Computed values

| Formula | Space group | System | Method | Remark | Theoretical VBM–CBM gap [eV] |
|---|---|---|---|---|---|
| tetragonal AgBiF₄ | No. 123 | - | rMS-RPBEl | - | 2.3 |
| rhombohedral Hf₃RhS₆ | No. 148 | - | hybrid DFT (HSE06) | - | 0.0 |
| tetragonal Ca₄SnP | No. 123 | (101) slab, 4.1 Å thin film | r2SCAN+SOC | - | 0.0 |
| monoclinic ordered Sn₀.₅Ge₀.₅Se₀.₆₂₅Te₀.₃₇₅ | No. 6 | sheet, 1 layer thick | rev-vdW-DF2 | doubtful: the cells may differ in a second way, such as a distortion that only some of them made, so their differences needn't come from the stated change | 0.5 |